DFT results

LaYAl2O6 in R32, +2% uniaxial strain along [0001] / PET-MAD-S 1.6 (machine-learned potential) / E(ε) − E(0) 4.545 meV per atom / uniaxial stress (tension positive) 6.829 GPa
D022 VPd3, ε_biax = -2.4% in the (001) plane / PBEsol (remark: doubtful) / E(ε) − E(0) 14.53 meV per atom
InAlO3 in R3c, no. 161, ε_biax = +1% in the (0001) plane / PBE / E(ε) − E(0) 2.635 meV per atom / mean in-plane normal stress in the tension-positive convention 4.249 GPa
W2Mo2Se7Te in P3m1, no. 156, (0001) biaxial strain, ε∥ = +3%, ε⊥ = 0 / SevenNet-0+D3(BJ) (machine-learned potential) / E(ε) − E(0) 24.85 meV per atom / mean in-plane normal stress in the tension-positive convention 5.985 GPa
Li2TaNbO6 in R-3, +0.75% uniaxial strain along [1-100] / SevenNet-l3i5 (machine-learned potential) / E(ε) − E(0) 0.373 meV per atom / uniaxial stress (tension positive) 1.440 GPa
MoSSe in P-6m2, no. 187, (0001) biaxial strain, ε∥ = +1.6%, ε⊥ = 0 / PBE+D3(BJ) / E(ε) − E(0) 6.896 meV per atom / mean in-plane normal stress in the tension-positive convention 3.835 GPa
Ba2TiSnO6 in P4/mmm, no. 123, ε_biax = +1.5% in the (110) plane / PET-OMAD-S (machine-learned potential) / E(ε) − E(0) 5.572 meV per atom / mean in-plane normal stress in the tension-positive convention 4.355 GPa
In3AlP4 in Cm, no. 8, uniaxial strain ∥ [001]: -1.6% / PBE / E(ε) − E(0) 1.981 meV per atom / uniaxial stress (tension positive) -1.477 GPa
SrRuO3 in I4/mcm, -1% biaxial strain in the (001) plane / MACE-MPA-0 (machine-learned potential) / E(ε) − E(0) 1.368 meV per atom / mean in-plane normal stress in the tension-positive convention -1.751 GPa
TiAl in P-6m2, no. 187, (0001) biaxial strain, ε∥ = +2%, ε⊥ = 0 / EAM (force field) / E(ε) − E(0) 9.392 meV per atom / mean in-plane normal stress in the tension-positive convention 4.282 GPa
rutile VO2, ε_biax = +0.75% in the (110) plane / CHGNet 0.3.0 (machine-learned potential) (remark: doubtful: it relaxed to a cell whose proportions differ from the given one's by over 8%) / E(ε) − E(0) 1.369 meV per atom / mean in-plane normal stress in the tension-positive convention 2.997 GPa
Bi4Ti3O12 in C2/m, no. 12, (001) biaxial strain, ε∥ = +1.6%, ε⊥ = 0 / PET-OMat-S (machine-learned potential) / E(ε) − E(0) 4.427 meV per atom / mean in-plane normal stress in the tension-positive convention 3.085 GPa